According to PBEsol, the iridium rhodium phosphide IrRhP$_{4}$ (Pc) has a m$_{e}$* of 1.26 mₑ. According to HISS+SOC, a sheet of SrCaI4 (P2/m) (1 layer) (remark: doubtful) has a m$_{e}$* of 0.51 mₑ. At the HSE06 level, HgBa$_{2}$AsSb (P2$_{1}$/m) (remark: doubtful) shows a m$_{e}$* of 0.46 mₑ. At the r²SCAN level, the strontium calcium nickel sulfide Sr$_{7}$CaNi$_{2}$S$_{12}$ (R32) shows a m$_{e}$* of 0.70 mₑ.